DFT results

- BaO₆SrTi₂ (#160): PBE (remark: doubtful: the cell and its end members may not have kept one structure) ΔE_mix vs. R3m BaTiO₃ and R3m SrTiO₃ 9.363 meV/atom
- BaSr2Ti3O9 (P3m1): LDA (remark: doubtful: it includes the strain energy of another functional's geometry) ΔE_mix vs. R3m BaTiO₃ and R3m SrTiO₃ 5.232 meV/atom